DFT results

molybdenum trioxide (P6_3), (10-10)-plane biaxial strain: -2.4%; HLE16; mean clamped-ion dielectric constant: 6.140; directionally averaged long-wavelength refractive index: 2.478; vs measured: unstrained MoO3 (Pnma): electronic permittivity 5.7, refractive index 2.3